r²SCAN gives Ba$_{2}$Cu$_{5}$Al$_{5}$ (space group Amm2, orthorhombic) a density of states at the Fermi level of 0.31 per eV per atom.